Computed values

Task: estimate the PET-OMat-S (machine-learned potential) result for V4WRu [P4/mmm].
Answer: lowest zone-center optical phonon frequency (negative if imaginary) 87.25 1/cm

Q: What does DFT (PBEsol) give for HfNbNiSi2 [C2/m]?
A: The lowest zone-center optical phonon frequency (negative if imaginary) is 97.78 1/cm.

Task: estimate the PET-OMat-S (machine-learned potential) result for LiTl2TiCl6 [P-3m1].
Answer: lowest zone-center optical phonon frequency (negative if imaginary) -31.50 1/cm

Task: estimate the DFT (PBEsol) result for Mn2FeGa [Fm-3m].
Answer: lowest zone-center optical phonon frequency (negative if imaginary) 211.5 1/cm

Q: What does DFT (PBEsol) give for TiNb2Mo3 [Amm2]?
A: The lowest zone-center optical phonon frequency (negative if imaginary) is 142.3 1/cm.

Q: What does MACE-MPA-0 (machine-learned potential) give for quaternary Heusler TiFeCoSn?
A: The lowest zone-center optical phonon frequency (negative if imaginary) is 212.9 1/cm.

Q: What does PET-OMat-S (machine-learned potential) give for LaRuIrB2 [I-4m2]?
A: The lowest zone-center optical phonon frequency (negative if imaginary) is 88.32 1/cm.

Task: estimate the SevenNet-0 (machine-learned potential) result for Sc2TiAs3 [I4/mmm].
Answer: lowest zone-center optical phonon frequency (negative if imaginary) 53.00 1/cm

Q: What does MACE-MPA-0 (machine-learned potential) give for BaSrRhO3 [C2/m]?
A: The lowest zone-center optical phonon frequency (negative if imaginary) is 64.26 1/cm.

Task: estimate the DFT (PBEsol) result for In4AlN3P2 [R3m].
Answer: lowest zone-center optical phonon frequency (negative if imaginary) 34.20 1/cm

Q: What does MACE-MPA-0 (machine-learned potential) give for KLuO2 [P63/mmc]?
A: The lowest zone-center optical phonon frequency (negative if imaginary) is 39.25 1/cm.

Q: What does SevenNet-l3i5 (machine-learned potential) give for Sc5CoGa4 [P4/mmm]?
A: The lowest zone-center optical phonon frequency (negative if imaginary) is 15.07 1/cm.

Q: What does DFT (PBEsol) give for Ti5Au2Al [I4/mmm]?
A: The lowest zone-center optical phonon frequency (negative if imaginary) is 59.13 1/cm.

Q: What does MACE-MPA-0 (machine-learned potential) give for Zr5Fe4Rh [P4/mmm]?
A: The lowest zone-center optical phonon frequency (negative if imaginary) is 39.43 1/cm.

Q: What does DFT (PBEsol) give for HfAuAl [P-62m]?
A: The lowest zone-center optical phonon frequency (negative if imaginary) is 74.49 1/cm.

Q: What does PET-OMAD-S (machine-learned potential) give for Mg3Zr4 [P63/m]?
A: The lowest zone-center optical phonon frequency (negative if imaginary) is 81.31 1/cm.

Q: What does PET-OMAD-S (machine-learned potential) give for In2Ga2S3Se3 [C2]?
A: The lowest zone-center optical phonon frequency (negative if imaginary) is 46.39 1/cm.

Q: What does DFT (PBEsol) give for Cr3Rh7 [C2/m] (remark: not the ground state)?
A: The lowest zone-center optical phonon frequency (negative if imaginary) is 112.5 1/cm.

Task: estimate the PET-MAD-S 1.6 (machine-learned potential) result for ScSeS [C2/m].
Answer: lowest zone-center optical phonon frequency (negative if imaginary) 69.78 1/cm

Task: estimate the DFT (PBEsol) result for Ba2HfOS3 [Immm].
Answer: lowest zone-center optical phonon frequency (negative if imaginary) -45.58 1/cm

Task: estimate the PET-OMat-S (machine-learned potential) result for LiAuP2 [C2/m].
Answer: lowest zone-center optical phonon frequency (negative if imaginary) 111.0 1/cm

Task: estimate the DFT (PBEsol) result for Fe4Zn3 [I4/mmm].
Answer: lowest zone-center optical phonon frequency (negative if imaginary) 102.0 1/cm

Task: estimate the SevenNet-0 (machine-learned potential) result for AuAg3In8 [Pm-3m].
Answer: lowest zone-center optical phonon frequency (negative if imaginary) 30.26 1/cm

Task: estimate the DFT (PBEsol) result for Co3Al2Si [P4/mmm].
Answer: lowest zone-center optical phonon frequency (negative if imaginary) 153.8 1/cm